Computed values

initially bare Si-Co-Si-trilayer-terminated CoSi₂(111) after adsorption of 16.4 Cl per nm², surface unit cell of 1.10 nm² by r²SCAN+rVV10 (remark: a rebuilt layer, which a real surface needn't reach; from a provisional projection; r2SCAN+rVV10's magnetism here may be an artefact) -> mean ICOHP of the intact back bonds to Si before the modification (surface Co bonded to 1 Cl of the added atoms) -1.98 eV, mean ICOHP of the intact back bonds to Si after the modification (surface Co bonded to 1 Cl of the added atoms) -1.99 eV